DFT results

Q: What does r²SCAN give for Se at the Σ5 (210)[001] symmetric tilt grain boundary in bcc Mo (substituting for Mo 0.5 Å from the boundary plane, one solute atom per 0.89 nm²) (remark: this method missed its lab check)?
A: The ΔE_seg (bulk Mo substitutional reference, negative = exothermic segregation) is -1.86 eV.